{"formula": "In3GaS2Se4", "sg": "P1", "xc": "HSE06", "highest phonon frequency at q = 0 for the cell used in the calculation [cm^-1]": 380.5, "enthalpy of mixing ΔH_mix from the Imm2 end members Ga2SSe2 and In2SSe2 [meV/atom]": 2.535}
{"formula": "TaPd2Al", "sg": "P4/mmm", "xc": "PET-OMAD-S (machine-learned potential)", "highest phonon frequency at q = 0 for the cell used in the calculation [cm^-1]": 336.6}
{"formula": "PtAuAl4", "sg": "P4/mmm", "xc": "LDA", "remark": "doubtful: the k-mesh, or the interpolation on it, may be too coarse", "highest phonon frequency at q = 0 for the cell used in the calculation [cm^-1]": 342.2}
{"formula": "KLi2As", "sg": "Pmmn", "xc": "r2SCAN", "highest phonon frequency at q = 0 for the cell used in the calculation [cm^-1]": 449.3}